DFT results

## 4H-silicon carbide (No. 186), substitutional Pt impurity at the C site (Pt_C), 1×10²⁰ cm⁻³ defects of charge +2 on quasi-cubic C sites of the 4H lattice, ignoring scattering by free carriers
r2SCAN + T-matrix and Boltzmann transport results
remark: this method missed its lab check on dopants that give free carriers; the defect's scattering is probably a little low
mode-averaged phonon-defect scattering rate at ν = 2 THz: 95 ns⁻¹
mode-averaged phonon-defect scattering rate at ν = 3 THz: 560 ns⁻¹
mode-averaged phonon-defect scattering rate at ν = 4 THz: 100 ns⁻¹
mode-averaged phonon-defect scattering rate at ν = 6 THz: 47 ns⁻¹
mode-averaged phonon-defect scattering rate at ν = 8 THz: 110 ns⁻¹
mode-averaged phonon-defect scattering rate at ν = 12 THz: 150 ns⁻¹

## SiH3(NiPr2) on hydroxylated α-Al2O3(0001) with 15.3 bridging OH per nm², intact molecule, surface coverage 0.73 nm^-2
r2SCAN+rVV10 results
net Bader charge of the adsorbate: 0.01 e
VL shift upon adsorption: 0.33 eV

## Au_6 on clean Si(100)-p(2×2) with buckled dimers, adsorbed without reacting with the surface
r2SCAN+rVV10 results
remark: this method missed its lab check; a larger cell may hold a lower, longer shape; rests on an intact structure that is metastable against reacting with the surface
energy of the heaped or upright form less the flat-lying form: 0.96 eV

## reaction Rh(C2H4)2(acac)(g) + 19/4 O2(g) → Rh(s) + 2 C2H4(g) + 3 CO2(g) + 2 CO(g) + 7/2 H2O(g), acac: acetylacetonate
rev-vdW-DF2 results
remark: this method missed its lab check, putting depositions too far uphill
electronic energy of reaction: -16.97 eV
thermodynamic driving force as ΔG of reaction at 200 °C, each gas at 1 bar: -20.51 eV
thermodynamic driving force as ΔG of reaction at 300 °C, each gas at 1 bar: -21.21 eV
thermodynamic driving force as ΔG of reaction at 400 °C, each gas at 1 bar: -21.90 eV

## an O vacancy near the interface of Si4O5N2 on Si(001), 4.7 Å into the amorphous Si4O5N2 from interface 1, at a site bonded to 2 Si
HSE06 results
remark: one site in one model; the defect moves or rebonds away from this site; this method missed its lab check
a_iso (29Si, atom with the most spin, q = +1): -1157.4 MHz

## *CHOH → *HCO + *H on the Ni/Si-terminated NiSi(111) facet
optB88-vdW//rev-vdW-DF2 results
remark: not checked against measurements
reaction energy with each species adsorbed separately: -1.26 eV

## amorphous In-Ga-Zn-O (In:Ga:Zn = 4:2:3), O atom (bonded to 3 In; 2.97 Å from the defect) at interstitial H (charge -1; as H on metal; nearest metals In at 1.8 Å, Ga at 2.3 Å, Ga at 2.7 Å, Zn at 2.8 Å and Zn at 3.0 Å)
LAK on r2SCAN geometries results
remark: such values missed their lab check; a learned potential made the glass; usually not the lowest form at this charge
electric quadrupole coupling constant C_Q of the O-17 nucleus: 4.94 MHz

## gas-phase reaction Te(NEt2)2 + NH3 → Te(NH2)(NEt2) + HNEt2
ωB97M(2)//PBE0-D3(BJ) results
remark: not checked against measurements
ΔrH(298 K): 9.1 kJ mol⁻¹